Simulation summary

Q: What does RPBE give for tetragonal lanthanum ruthenium aluminum oxide La2RuAlO6 [P4/mmm, #123] (pressurized to 6 GPa)?
A: The density of electronic states g(E) within roughly 0.2 eV on either side of the Fermi level is 0.346 states/eV per atom.